* Hf2WAg in No. 123: PBEsol bulk modulus 146 GPa
* PdCuS2 in No. 53: PBEsol bulk modulus 100 GPa
* Zn7Se2Te5 in R3m: Stillinger-Weber (force field) bulk modulus 66 GPa
* Hf3N4 in No. 12: PET-OMAD-S (machine-learned potential) bulk modulus 202 GPa; vs lab value: Hf3N4 (cubic (c-Hf3N4), I-43d): bulk modulus = 227 GPa
* Hg2Zn3S3Te2 in No. 160: PET-OMAD-S (machine-learned potential) bulk modulus 54 GPa
* KIrS2 in No. 164: SevenNet-l3i5 (machine-learned potential) bulk modulus 63 GPa
* InGeS3 in P-31m: rVV10 bulk modulus 35 GPa
* Ag2HgSiS2Se2 in No. 5: PBEsol bulk modulus 52 GPa